Relaxed structures from a DFT study of O at the Σ17 (530)[001] symmetric tilt grain boundary in bcc W

They can include metastable forms and reference structures, such as a clean host or a free molecule. Learned potentials proposed many of the starting structures, and made any amorphous part.

A slab (1 O and 143 W atoms), relaxed in r2SCAN with the first 24 atoms held:
144
Lattice="9.507 0 0 4.7535 9.2391 0 0 0 38.44" pbc="T T F"
W 2.661 2.336 17.251
W 5.83 2.336 17.251
W 8.999 2.336 17.251
W 1.019 0.169 17.602
W 4.188 0.169 17.602
W 7.357 0.169 17.602
W 4.591 7.15 18.475
W 7.76 7.15 18.475
W 10.929 7.15 18.475
W 3.037 4.914 18.672
W 6.206 4.914 18.672
W 9.375 4.914 18.672
W 2.245 0.295 19.765
W 5.414 0.295 19.765
W 8.583 0.295 19.765
W 3.799 2.53 19.961
W 6.968 2.53 19.961
W 10.137 2.53 19.961
W 4.98 4.788 20.835
W 8.149 4.788 20.835
W 11.318 4.788 20.835
W 6.623 6.956 21.186
W 9.792 6.956 21.186
W 12.961 6.956 21.186
W 5.917 8.726 6.493
W 9.086 8.725 6.493
W 12.255 8.725 6.493
W 4.33 6.711 6.923
W 7.499 6.711 6.923
W 10.668 6.71 6.923
W 2.745 4.534 7.465
W 5.914 4.534 7.465
W 9.083 4.534 7.465
W 4.329 2.366 7.945
W 7.497 2.366 7.945
W 10.667 2.366 7.945
W 2.746 0.176 8.448
W 5.915 0.176 8.448
W 9.084 0.176 8.448
W 5.918 7.213 9.056
W 9.087 7.212 9.056
W 12.256 7.212 9.056
W 4.334 5.043 9.564
W 7.503 5.043 9.564
W 10.672 5.043 9.564
W 2.75 2.862 10.088
W 5.919 2.862 10.088
W 9.088 2.862 10.088
W 1.16 0.699 10.65
W 4.329 0.699 10.65
W 7.499 0.698 10.65
W 4.333 7.773 11.204
W 7.503 7.773 11.204
W 10.671 7.773 11.204
W 5.921 5.591 11.752
W 9.09 5.591 11.751
W 12.259 5.591 11.752
W 4.336 3.421 12.266
W 7.505 3.421 12.266
W 10.674 3.421 12.266
W 2.748 1.256 12.831
W 5.917 1.257 12.831
W 9.086 1.256 12.831
W 5.918 8.314 13.364
W 9.087 8.314 13.364
W 12.256 8.314 13.364
W 4.342 6.147 13.919
W 7.511 6.146 13.919
W 10.68 6.146 13.919
W 2.759 3.966 14.444
W 5.927 3.967 14.444
W 9.097 3.966 14.444
W 1.145 1.805 14.996
W 4.314 1.805 14.996
W 7.483 1.805 14.996
W 7.479 8.845 15.523
W 10.648 8.845 15.523
W 13.817 8.845 15.523
W 5.979 6.7 16.122
W 9.148 6.699 16.122
W 12.318 6.7 16.122
W 4.413 4.497 16.567
W 7.582 4.497 16.567
W 10.752 4.497 16.567
W 5.206 9.116 21.87
W 8.374 9.115 21.87
W 11.543 9.117 21.87
W 2.018 2.079 22.314
W 5.185 2.08 22.314
W 8.356 2.079 22.314
W 3.517 4.226 22.915
W 6.686 4.224 22.913
W 9.854 4.226 22.915
W 5.106 6.425 23.442
W 8.273 6.424 23.442
W 11.444 6.424 23.441
W 6.718 8.586 23.995
W 9.886 8.582 23.992
W 13.058 8.583 23.993
W 3.548 1.526 24.519
W 6.718 1.526 24.518
W 9.889 1.525 24.518
W 1.956 3.695 25.069
W 5.123 3.696 25.07
W 8.295 3.697 25.07
W 3.536 5.873 25.609
W 6.707 5.874 25.605
W 9.877 5.874 25.611
W 5.128 8.039 26.172
W 8.296 8.038 26.169
W 11.465 8.041 26.169
W 1.956 0.974 26.697
W 5.126 0.97 26.677
W 8.294 0.97 26.678
W 3.538 3.151 27.23
W 6.708 3.152 27.23
W 9.878 3.15 27.228
W 5.109 5.32 27.789
W 8.299 5.321 27.791
W 11.457 5.311 27.792
W 6.709 7.481 28.349
W 9.879 7.483 28.347
W 13.045 7.482 28.348
W 0.373 0.431 28.882
W 3.535 0.43 28.88
W 6.707 0.429 28.869
W 1.953 2.627 29.404
W 5.133 2.603 29.363
W 8.283 2.604 29.363
W 3.531 4.782 29.992
W 6.702 4.79 29.992
W 9.878 4.784 29.989
W 5.116 7.003 30.496
W 8.288 6.999 30.495
W 11.456 6.965 30.451
W 6.702 9.111 30.989
W 9.876 9.172 30.956
W 13.035 9.171 30.954
W 3.564 2.09 31.528
W 6.704 2.107 31.483
W 9.839 2.091 31.532
W 5.123 4.117 31.923
W 8.281 4.114 31.923
O 1.949 1.398 32.513

A slab (1 O and 144 W atoms), relaxed in r2SCAN with the first 24 atoms held:
145
Lattice="9.507 0 0 4.7535 9.2391 0 0 0 38.44" pbc="T T F"
W 2.661 2.336 17.251
W 5.83 2.336 17.251
W 8.999 2.336 17.251
W 1.019 0.169 17.602
W 4.188 0.169 17.602
W 7.357 0.169 17.602
W 4.591 7.15 18.475
W 7.76 7.15 18.475
W 10.929 7.15 18.475
W 3.037 4.914 18.672
W 6.206 4.914 18.672
W 9.375 4.914 18.672
W 2.245 0.295 19.765
W 5.414 0.295 19.765
W 8.583 0.295 19.765
W 3.799 2.53 19.961
W 6.968 2.53 19.961
W 10.137 2.53 19.961
W 4.98 4.788 20.835
W 8.149 4.788 20.835
W 11.318 4.788 20.835
W 6.623 6.956 21.186
W 9.792 6.956 21.186
W 12.961 6.956 21.186
O 10.668 8.208 5.316
W 12.244 8.746 6.43
W 9.095 8.75 6.43
W 5.914 8.808 6.526
W 4.324 6.728 6.938
W 7.505 6.729 6.938
W 10.667 6.674 6.899
W 2.745 4.544 7.458
W 5.913 4.515 7.462
W 9.082 4.545 7.459
W 4.326 2.354 7.929
W 7.502 2.353 7.927
W 10.667 2.385 7.958
W 2.738 0.196 8.467
W 5.915 0.174 8.459
W 9.09 0.196 8.466
W 9.084 7.223 9.037
W 12.257 7.222 9.037
W 5.917 7.218 9.052
W 4.337 5.044 9.561
W 7.501 5.043 9.561
W 10.672 5.058 9.561
W 2.751 2.872 10.088
W 5.919 2.863 10.084
W 9.085 2.871 10.088
W 1.161 0.697 10.656
W 4.328 0.703 10.655
W 7.5 0.702 10.655
W 4.334 7.772 11.208
W 7.502 7.773 11.207
W 10.671 7.775 11.202
W 5.92 5.594 11.748
W 9.089 5.596 11.747
W 12.259 5.596 11.747
W 4.336 3.425 12.267
W 7.503 3.424 12.266
W 10.673 3.424 12.265
W 2.749 1.26 12.832
W 5.917 1.261 12.832
W 9.085 1.261 12.833
W 5.918 8.315 13.362
W 9.088 8.316 13.364
W 12.255 8.316 13.364
W 4.342 6.148 13.921
W 7.511 6.147 13.92
W 10.68 6.147 13.919
W 2.759 3.969 14.444
W 5.927 3.969 14.443
W 9.096 3.969 14.444
W 1.144 1.807 14.997
W 4.313 1.807 14.996
W 7.482 1.807 14.997
W 7.479 8.847 15.524
W 10.648 8.847 15.522
W 13.816 8.847 15.523
W 5.98 6.7 16.121
W 9.149 6.7 16.122
W 12.318 6.7 16.122
W 4.414 4.497 16.568
W 7.583 4.497 16.567
W 10.752 4.498 16.568
W 5.206 9.117 21.87
W 8.375 9.117 21.87
W 11.544 9.117 21.87
W 2.018 2.081 22.315
W 5.187 2.081 22.315
W 8.356 2.081 22.315
W 3.517 4.227 22.914
W 6.686 4.227 22.914
W 9.855 4.227 22.914
W 5.106 6.426 23.441
W 8.275 6.426 23.441
W 11.444 6.426 23.441
W 6.72 8.588 23.993
W 9.889 8.588 23.994
W 13.058 8.588 23.994
W 3.55 1.529 24.518
W 6.718 1.529 24.518
W 9.887 1.529 24.518
W 1.957 3.696 25.073
W 5.126 3.696 25.073
W 8.295 3.696 25.073
W 3.54 5.878 25.606
W 6.709 5.878 25.606
W 9.878 5.878 25.606
W 5.128 8.043 26.171
W 8.297 8.043 26.171
W 11.466 8.043 26.171
W 1.959 0.974 26.686
W 5.128 0.974 26.686
W 8.297 0.974 26.686
W 3.541 3.156 27.234
W 6.71 3.155 27.234
W 9.879 3.155 27.234
W 5.121 5.321 27.788
W 8.29 5.321 27.788
W 11.459 5.321 27.788
W 6.711 7.484 28.349
W 9.88 7.484 28.349
W 13.049 7.484 28.349
W 0.372 0.427 28.873
W 3.541 0.427 28.873
W 6.71 0.427 28.873
W 1.957 2.596 29.382
W 5.126 2.596 29.382
W 8.295 2.596 29.382
W 3.537 4.798 29.989
W 6.706 4.798 29.989
W 9.875 4.798 29.989
W 5.12 6.988 30.493
W 8.289 6.988 30.493
W 11.458 6.989 30.493
W 6.705 9.156 30.973
W 9.874 9.156 30.973
W 13.043 9.156 30.973
W 3.538 2.094 31.515
W 6.706 2.094 31.515
W 9.875 2.094 31.515
W 5.124 4.109 31.945
W 8.293 4.109 31.945
W 11.462 4.109 31.945

A slab (1 O and 144 W atoms), relaxed in r2SCAN with the first 24 atoms held:
145
Lattice="9.507 0 0 4.7535 9.2391 0 0 0 38.44" pbc="T T F"
W 2.661 2.336 17.251
W 5.83 2.336 17.251
W 8.999 2.336 17.251
W 1.019 0.169 17.602
W 4.188 0.169 17.602
W 7.357 0.169 17.602
W 4.591 7.15 18.475
W 7.76 7.15 18.475
W 10.929 7.15 18.475
W 3.037 4.914 18.672
W 6.206 4.914 18.672
W 9.375 4.914 18.672
W 2.245 0.295 19.765
W 5.414 0.295 19.765
W 8.583 0.295 19.765
W 3.799 2.53 19.961
W 6.968 2.53 19.961
W 10.137 2.53 19.961
W 4.98 4.788 20.835
W 8.149 4.788 20.835
W 11.318 4.788 20.835
W 6.623 6.956 21.186
W 9.792 6.956 21.186
W 12.961 6.956 21.186
O 7.499 9.236 5.175
W 6.059 8.794 6.385
W 8.942 8.789 6.385
W 12.254 8.727 6.493
W 4.345 6.715 6.914
W 10.652 6.713 6.913
W 7.498 6.639 6.998
W 2.743 4.532 7.464
W 5.895 4.502 7.47
W 9.1 4.501 7.468
W 7.498 2.376 7.95
W 4.332 2.343 7.951
W 10.663 2.34 7.952
W 5.923 0.179 8.442
W 9.076 0.18 8.444
W 2.747 0.169 8.491
W 5.905 7.222 9.039
W 9.097 7.221 9.039
W 12.255 7.211 9.039
W 4.329 5.04 9.562
W 7.503 5.04 9.574
W 10.676 5.04 9.562
W 2.749 2.858 10.092
W 5.917 2.862 10.089
W 9.088 2.864 10.089
W 7.497 0.692 10.649
W 1.152 0.694 10.664
W 4.338 0.694 10.664
W 4.33 7.769 11.2
W 7.502 7.771 11.206
W 10.673 7.769 11.2
W 5.919 5.593 11.745
W 9.09 5.592 11.745
W 12.258 5.591 11.75
W 4.334 3.421 12.269
W 7.504 3.417 12.269
W 10.673 3.421 12.27
W 2.748 1.254 12.835
W 5.917 1.255 12.831
W 9.085 1.255 12.83
W 5.918 8.31 13.367
W 9.087 8.31 13.367
W 12.256 8.312 13.364
W 4.341 6.145 13.919
W 7.511 6.144 13.92
W 10.68 6.145 13.919
W 2.758 3.965 14.445
W 5.927 3.966 14.444
W 9.096 3.966 14.444
W 1.143 1.803 14.997
W 4.314 1.803 14.997
W 7.482 1.805 14.998
W 7.479 8.844 15.523
W 10.647 8.844 15.524
W 13.816 8.844 15.523
W 5.98 6.698 16.123
W 9.149 6.698 16.123
W 12.317 6.698 16.122
W 4.413 4.496 16.568
W 7.582 4.496 16.568
W 10.751 4.495 16.568
W 5.206 9.116 21.869
W 8.375 9.116 21.87
W 11.544 9.116 21.87
W 2.018 2.08 22.314
W 5.187 2.08 22.314
W 8.356 2.08 22.315
W 3.518 4.225 22.914
W 6.687 4.225 22.914
W 9.856 4.225 22.914
W 5.106 6.424 23.441
W 8.275 6.424 23.441
W 11.444 6.424 23.441
W 6.72 8.585 23.993
W 9.889 8.585 23.993
W 13.058 8.585 23.993
W 3.55 1.526 24.518
W 6.719 1.526 24.518
W 9.888 1.526 24.518
W 1.958 3.693 25.073
W 5.127 3.693 25.073
W 8.295 3.693 25.073
W 3.541 5.875 25.606
W 6.71 5.875 25.606
W 9.879 5.875 25.606
W 5.128 8.039 26.17
W 8.297 8.039 26.17
W 11.466 8.039 26.17
W 1.96 0.97 26.685
W 5.129 0.97 26.685
W 8.298 0.97 26.685
W 3.542 3.152 27.233
W 6.711 3.152 27.233
W 9.88 3.152 27.233
W 5.122 5.316 27.787
W 8.291 5.316 27.787
W 11.46 5.316 27.787
W 6.711 7.48 28.348
W 9.88 7.48 28.348
W 13.049 7.48 28.348
W 0.373 0.422 28.872
W 3.542 0.422 28.872
W 6.711 0.422 28.872
W 1.957 2.591 29.381
W 5.126 2.591 29.381
W 8.295 2.591 29.381
W 3.538 4.794 29.989
W 6.707 4.794 29.989
W 9.876 4.794 29.989
W 5.121 6.984 30.492
W 8.29 6.984 30.492
W 11.459 6.984 30.492
W 6.706 9.151 30.972
W 9.875 9.151 30.972
W 13.044 9.151 30.972
W 3.538 2.089 31.514
W 6.707 2.089 31.514
W 9.876 2.089 31.514
W 5.125 4.103 31.944
W 8.294 4.104 31.944
W 11.463 4.104 31.944

A slab (1 O and 144 W atoms), relaxed in r2SCAN with the first 24 atoms held:
145
Lattice="9.507 0 0 4.7535 9.2391 0 0 0 38.44" pbc="T T F"
W 2.661 2.336 17.251
W 5.83 2.336 17.251
W 8.999 2.336 17.251
W 1.019 0.169 17.602
W 4.188 0.169 17.602
W 7.357 0.169 17.602
W 4.591 7.15 18.475
W 7.76 7.15 18.475
W 10.929 7.15 18.475
W 3.037 4.914 18.672
W 6.206 4.914 18.672
W 9.375 4.914 18.672
W 2.245 0.295 19.765
W 5.414 0.295 19.765
W 8.583 0.295 19.765
W 3.799 2.53 19.961
W 6.968 2.53 19.961
W 10.137 2.53 19.961
W 4.98 4.788 20.835
W 8.149 4.788 20.835
W 11.318 4.788 20.835
W 6.623 6.956 21.186
W 9.792 6.956 21.186
W 12.961 6.956 21.186
W 5.911 8.74 6.495
W 9.08 8.74 6.495
W 12.249 8.74 6.494
W 4.324 6.726 6.924
W 7.493 6.726 6.924
W 10.662 6.726 6.924
W 2.739 4.548 7.467
W 5.907 4.548 7.466
W 9.076 4.548 7.467
W 4.323 2.38 7.947
W 7.492 2.38 7.947
W 10.66 2.38 7.947
W 2.74 0.19 8.45
W 5.909 0.19 8.45
W 9.078 0.19 8.45
W 5.913 7.226 9.057
W 9.082 7.226 9.057
W 12.251 7.226 9.057
W 4.328 5.056 9.566
W 7.497 5.056 9.566
W 10.666 5.056 9.566
W 2.744 2.875 10.09
W 5.913 2.875 10.09
W 9.082 2.875 10.09
W 1.155 0.711 10.651
W 4.324 0.711 10.651
W 7.493 0.711 10.651
W 4.329 7.784 11.205
W 7.498 7.784 11.205
W 10.667 7.784 11.205
W 5.916 5.602 11.753
W 9.085 5.602 11.753
W 12.254 5.602 11.753
W 4.332 3.431 12.268
W 7.501 3.431 12.268
W 10.67 3.431 12.268
W 2.744 1.266 12.832
W 5.913 1.266 12.832
W 9.082 1.266 12.832
W 5.915 8.322 13.365
W 9.084 8.322 13.365
W 12.253 8.322 13.365
W 4.339 6.154 13.92
W 7.508 6.154 13.92
W 10.677 6.154 13.92
W 2.756 3.973 14.444
W 5.925 3.973 14.445
W 9.094 3.973 14.445
W 1.142 1.811 14.997
W 4.311 1.811 14.997
W 7.48 1.811 14.997
W 7.477 8.85 15.523
W 10.646 8.85 15.523
W 13.815 8.85 15.523
W 5.978 6.703 16.123
W 9.147 6.703 16.123
W 12.316 6.703 16.123
W 4.413 4.5 16.567
W 7.582 4.5 16.568
W 10.751 4.5 16.568
W 5.205 9.118 21.869
W 8.374 9.118 21.869
W 11.543 9.119 21.871
W 2.017 2.081 22.315
W 5.186 2.081 22.313
W 8.355 2.081 22.314
W 3.515 4.227 22.914
W 6.684 4.227 22.912
W 9.854 4.226 22.914
W 5.104 6.428 23.44
W 8.273 6.428 23.439
W 11.443 6.428 23.439
W 6.718 8.59 23.995
W 9.886 8.589 23.993
W 13.056 8.588 23.993
W 3.546 1.529 24.518
W 6.716 1.53 24.52
W 9.887 1.529 24.517
W 1.954 3.699 25.073
W 5.122 3.697 25.069
W 8.294 3.697 25.069
W 3.539 5.88 25.6
W 6.706 5.878 25.605
W 9.874 5.88 25.6
W 5.127 8.049 26.17
W 8.293 8.048 26.17
W 11.464 8.047 26.171
W 1.956 0.983 26.702
W 5.125 0.976 26.684
W 8.293 0.975 26.683
W 6.706 3.148 27.237
W 3.542 3.157 27.23
W 9.871 3.156 27.228
W 5.128 5.325 27.773
W 8.276 5.325 27.775
W 11.457 5.33 27.782
W 6.707 7.489 28.347
W 9.865 7.489 28.339
W 13.054 7.488 28.34
W 0.371 0.438 28.887
W 3.538 0.437 28.886
W 6.706 0.42 28.886
W 1.952 2.635 29.415
W 5.134 2.6 29.379
W 8.278 2.6 29.38
W 3.556 4.792 29.946
W 9.85 4.792 29.944
W 6.703 4.798 30.003
W 5.109 7.01 30.485
W 8.295 7.007 30.486
W 11.455 6.93 30.552
W 6.703 9.096 30.989
W 9.886 9.164 30.961
W 13.023 9.164 30.959
W 6.703 2.125 31.525
W 3.529 2.107 31.556
W 9.873 2.107 31.558
W 11.456 4.536 31.893
W 5.087 4.089 31.972
W 8.319 4.089 31.972
O 1.949 1.253 32.531
